LDA gives MoWNbSi6 in I4mm (remark: doubtful: it includes the strain energy of another functional's geometry) a formation energy from the elements of -0.5 eV per atom.
revPBE gives Ni2Pt3Co3 in R3m (remark: doubtful: it includes the strain energy of another functional's geometry) a formation energy from the elements of 0.0 eV per atom.
PET-OMat-S (machine-learned potential) gives Cu4PdLa in R3m a formation energy from the elements of -0.3 eV per atom.
PBEsol predicts that ordered Si1.5Sn0.5C in P321 has a formation energy from the elements of 0.3 eV per atom.
RPBE predicts that PdCuIn in P3m1 has a formation energy from the elements of -0.2 eV per atom.
SevenNet-0 (machine-learned potential) predicts that Pb4AuPd3Na4 in C222 has a formation energy from the elements of -0.3 eV per atom.
BLYP gives Ti2LaKO6 in I-42m a formation energy from the elements of -3.2 eV per atom.
SevenNet-0 (machine-learned potential) gives GaTlSeTe in P6_3mc (remark: doubtful: it includes the strain energy of another functional's geometry) a formation energy from the elements of -0.2 eV per atom.
PBEsol predicts that BiPb2ScO6 in P4/mmm has a formation energy from the elements of -1.6 eV per atom.
LDA predicts that PbO in Cmce (remark: doubtful: it includes the strain energy of another functional's geometry) has a formation energy from the elements of -1.3 eV per atom. In the lab, PbO (α, red, tetragonal, P4/nmm) shows a formation enthalpy of -218.99 kJ/mol (298.15 K).
r2SCAN predicts that LiTa2O5 in Pnma has a formation energy from the elements of -2.8 eV per atom.
PET-OMat-S (machine-learned potential) gives Al2RhRu in P4/mmm a formation energy from the elements of -0.9 eV per atom.
PBE+U gives Co2LuNaF8 in I422 a formation energy from the elements of -3.2 eV per atom.
MACE-MPA-0 (machine-learned potential) predicts that Zn6S2Se3Te in P3m1 has a formation energy from the elements of -0.7 eV per atom.
WC gives ordered Ba0.5Ca0.5Hf0.5Zr0.5O3 in F-43m (remark: doubtful: it includes the strain energy of another functional's geometry) a formation energy from the elements of -3.5 eV per atom.
PBE predicts that CrZr3N4 in R-3m has a formation energy from the elements of -1.4 eV per atom.
MACE-MPA-0 (machine-learned potential) gives HfAl2PbO6 in Imm2 a formation energy from the elements of -2.8 eV per atom.
r2SCAN predicts that NbSi5C6 in P3m1 (remark: doubtful: it includes the strain energy of another functional's geometry) has a formation energy from the elements of -0.2 eV per atom.
MACE-MPA-0 (machine-learned potential) predicts that SnPbSSe in P4/mmm has a formation energy from the elements of -0.5 eV per atom.
PBEsol gives Ru2GeSi in Pmc21 a formation energy from the elements of -0.4 eV per atom.
PET-OMat-S (machine-learned potential) gives GaB5N3Sb3 in P-6m2 (remark: doubtful: it includes the strain energy of another functional's geometry) a formation energy from the elements of 1.2 eV per atom.
r2SCAN predicts that cubic MoC in Fm-3m has a formation energy from the elements of 0.1 eV per atom. Experimentally, MoC (phase not stated) has a formation enthalpy of -2 kcal/mol (298 K).
PET-OMat-S (machine-learned potential) predicts that a nanosheet of SnZrS2Se2 has a formation energy from the elements of -0.8 eV per atom.
PBE predicts that BiCrO4 in Cmcm has a formation energy from the elements of -1.4 eV per atom.